Simulation summary

BaSrMgTaO6 (space group F-43m), neutral Mg-on-Sr antisite, 40-atom cell / r2SCAN / mean outward relaxation of the nearest neighbours around the defect: 0.023 Å / largest host-atom relaxation distance: 0.217 Å
Ga$_3$Ti$_{12}$Zn (space group P4/mmm), neutral Ti vacancy (site 2 of 5), periodic cell with 32 atoms / r2SCAN / mean outward relaxation of the nearest neighbours around the defect: -0.057 Å / largest host-atom relaxation distance: 0.158 Å
Bi$_2$BrO$_4$Sm (space group P4/mmm), neutral Br-on-Bi antisite defect, periodic cell with 32 atoms / PBEsol / mean outward relaxation of the nearest neighbours around the defect: 0.037 Å / largest host-atom relaxation distance: 0.083 Å
MoS$_{10}$W$_4$ (space group R3m), neutral S vacancy (site 8 of 10), periodic cell with 45 atoms / r2SCAN+D3(BJ) / mean outward relaxation of the nearest neighbours around the defect: -0.052 Å / largest host-atom relaxation distance: 0.055 Å
Cu$_2$InMg (space group P6$_3$/mmc), neutral Cu vacancy, periodic cell with 32 atoms / r2SCAN / mean outward relaxation of the nearest neighbours around the defect: -0.001 Å / largest host-atom relaxation distance: 0.147 Å
SSe$_3$TaW (space group P$\bar{3}$m1), neutral W-on-Ta antisite defect, periodic cell with 36 atoms / r2SCAN+rVV10 / mean outward relaxation of the nearest neighbours around the defect: -0.032 Å / largest host-atom relaxation distance: 0.033 Å
AgAlAu$_2$ (space group P4/mmm), neutral Ag-on-Au antisite defect, periodic cell with 32 atoms / r2SCAN / mean outward relaxation of the nearest neighbours around the defect: -0.007 Å / largest host-atom relaxation distance: 0.071 Å
PdSi$_2$Ti$_2$ (space group P4/mbm), neutral Si vacancy, periodic cell with 30 atoms / r2SCAN / mean outward relaxation of the nearest neighbours around the defect: -0.035 Å / largest host-atom relaxation distance: 0.134 Å
Ti8Al3 (space group C2/m), neutral Al vacancy (next to 12 Ti), 33-atom cell / r2SCAN / mean outward relaxation of the nearest neighbours around the defect: 0.037 Å / largest host-atom relaxation distance: 0.053 Å
Al$_3$NP$_2$ (space group P3m1), neutral P-on-Al antisite defect (site 1 of 6), periodic cell with 48 atoms / r2SCAN / mean outward relaxation of the nearest neighbours around the defect: 0.060 Å / largest host-atom relaxation distance: 0.215 Å
C$_3$Ga$_2$Hf$_8$N$_3$ (space group P$\bar{3}$m1), neutral N vacancy (site 2 of 2), periodic cell with 48 atoms / r2SCAN / mean outward relaxation of the nearest neighbours around the defect: 0.050 Å / largest host-atom relaxation distance: 0.061 Å
Pd9CuBi2 (space group P4/mmm), neutral Bi vacancy, 24-atom cell / r2SCAN / mean outward relaxation of the nearest neighbours around the defect: -0.050 Å / largest host-atom relaxation distance: 0.106 Å